Computed values

Within rev-vdW-DF2//r2SCAN+rVV10, the etch step (*N)2(*NH)SiF + HF(g) + H2O(g) → (*N)(*NH)SiF2 + *NH + H2O(g) (HF breaking the Si-N back bond (to *N), with H2O as the proton's relay) on β-Si$_3$N$_4$(0001) surface with 6.0 OH and 6.0 NH groups per nm² (1.50 nm² cell) (remark: not checked against measurements; a better way to the gas may need less; the surface is metastable, as it has a lower form) is found to have an energy of the desorbed gaseous product relative to its adsorbed state of 0.48 eV.